Calculated properties

At the r2SCAN+SOC level, AlZr2Sn (I4/mmm) shows a D(E) averaged from about 0.2 eV below to about 0.2 eV above EF of 0.539 states/eV per atom and an average vF of 6.066 10⁵ m/s. According to DFT (PBEsol), RuCoNiAl3 (P4mm) has an atomic volume of 12.1 A^3/atom. According to DFT (PBEsol), rhombohedral LiCdSeCl (R3m, rhombohedral) has a bulk modulus B0 of 31 GPa. At the r2SCAN meta-GGA level, tetragonal SrPb2SnTe4 (P4/mmm, tetragonal) (remark: without LO-TO splitting) shows an ω_max(Γ) of 141 cm⁻¹. According to HSE06 hybrid DFT, monoclinic MgCd2Se3 (Cc, monoclinic) has a ρ_calc of 4.792 g/cm3, a mean nearest-neighbor separation of 2.605 Å, a length of lattice vector a of 7.443 Å, a cell parameter along the b axis of 12.89 Å, a unit-cell parameter c of 7.450 Å and a ∠(a, c) of the conventional cell of 109.5 degrees. According to HSE06 hybrid DFT, tetragonal Ta2Ti2GeSi (P4mm, tetragonal) has a lowest zone-center optical phonon frequency (negative if imaginary) of 56.90 cm⁻¹. At the rVV10 level, rhombohedral Sn3TeSe8 (R-3m, rhombohedral) shows a D(E) averaged from about 0.4 eV below to about 0.4 eV above EF of 0.336 states/eV per atom. According to PBEsol+D3, cubic CaH2 (Fm-3m, cubic) has a ΔEf of -0.70 eV atom⁻¹. In the lab, CaH2 (orthorhombic, C29 type, Pnma) shows a formation enthalpy of -45.1 kcal/mol. According to AM05, orthorhombic Sc2Se2Te (Immm, orthorhombic) (+1.5% (100) biaxial strain, out-of-plane dimension fixed) has an energy difference ΔE with respect to the unstrained lattice of 4.047 meV per atom and a mean biaxial stress (tension positive) of 1.598 GPa. According to DFT (PBEsol), W3SiGe5 (C2) (remark: without LO-TO splitting) has an ω_max(Γ) of 353 cm⁻¹. At the HSE06 hybrid DFT level, orthorhombic HfTaTi2N4 (Pmmm, orthorhombic) shows a calculated energy gap of 0.00 eV. According to HSE06 hybrid DFT, BaAu2Zn2 (I4/mmm) has a D(E) averaged from about 0.2 eV below to about 0.2 eV above EF of 0.403 states/eV per atom. At the DFT (PBEsol) level, gamma-TiCu (P4/nmm, tetragonal) ((100) plane strained biaxially by -2.4%) shows a lowest zone-center optical phonon frequency (negative if imaginary) of 181.2 cm⁻¹. At the DFT (PBEsol) level, Li2MgBr4 (Cmmm) shows a direction-averaged optical dielectric constant of 3.476 and an isotropically averaged refractive index n(λ → ∞) of 1.864. At the HSE06 hybrid DFT level, tetragonal LuIn2Al (P4/mmm, tetragonal) shows a D(E) averaged from about 0.2 eV below to about 0.2 eV above EF of 0.482 states/eV per atom, a G_VRH of 35.34 GPa, a VRH Young's modulus of 89.55 GPa, a C11 of 116.5 GPa, a C12 of 37.68 GPa and a C13 of 40.29 GPa. At the DFT-LDA level, orthorhombic Cu3SeF2 (Immm, orthorhombic) (at the lattice parameters of Ag3SeF2) shows a D(E) averaged from about 0.2 eV below to about 0.2 eV above EF of 0.262 states/eV per atom.